Computed values

Calculations on cobalt aluminide (CoAl) (space group Pm3̄m, cubic) (in shear on (123) along [-1-11], other stresses relaxed) with PBEsol yield a shear component of the Cauchy stress at an imposed shear strain of 1.4% of 1.30 GPa, a shear component of the Cauchy stress at an imposed shear strain of 3.5% of 3.02 GPa, a shear component of the Cauchy stress at an imposed shear strain of 7% of 5.43 GPa, a shear component of the Cauchy stress at an imposed shear strain of 10.5% of 7.51 GPa, a shear component of the Cauchy stress at an imposed shear strain of 14% of 9.26 GPa and a shear component of the Cauchy stress at an imposed shear strain of 17.5% of 10.4 GPa.